First-principles data

tetragonal NaCd2InS4 in No. 121, on the lattice of AgCd2InS4; PBEsol; mean distance to the nearest neighbour 2.475 Å; mean distance from the Na site to its 4 nearest neighbours 2.608 Å
SnPbSe2, two-dimensional structure, on the lattice of SnHgSe2; PBEsol; mean distance to the nearest neighbour 2.811 Å; height between the outermost atoms 6.608 Å; mean distance from the Pb site to its 4 nearest neighbours 3.070 Å
orthorhombic AuCoCl3 in No. 36, on the lattice of AgCoCl3; r2SCAN+D3(BJ); mean distance to the nearest neighbour 2.282 Å; mean distance from the Au site to its 5 nearest neighbours 2.821 Å
tetragonal Nb3W4Mo in No. 123, -3% uniaxial strain along [110], other dimensions held; r2SCAN; mean distance to the nearest neighbour 2.717 Å; shortest distance from Mo to its first shell of neighbours 2.696 Å; longest distance from Mo to its first shell of neighbours 2.752 Å